DFT results

formula  space group  case  theory  work function [eV]
TaW2Mo8  C2/m  (110) slab, d_slab = 4.1 Å  r2SCAN+SOC  4.10
Mg2Pd4AuBi  R-3m  (11-20) slab, d_slab = 9.1 Å  r²SCAN  4.29
Sc3Rh2  P-3m1  (0001) slab, d_slab = 11.0 Å  HSE  2.85
perovskite NaOsO3  -  (100) slab, d_slab = 8.0 Å  HSE  4.86
V2Fe3Al  -  (101) film, slab thickness ca. 11 Å, Miller indices {310} in the underlying cubic lattice, Cu substitution at the outermost Fe positions  GGA-PBEsol  4.13
SrPtCuAl5  Imm2  (010) slab, d_slab = 18.2 Å  r2SCAN+D3(BJ)-ATM+SOC  3.91
Hf2AlC MAX phase  P63/mmc  (10-10) surface, 11.2 Å film  GGA-PBEsol  3.90
Ti4Fe  I4/m  (100) slab, d_slab = 10.6 Å  vdW-DF-cx  3.84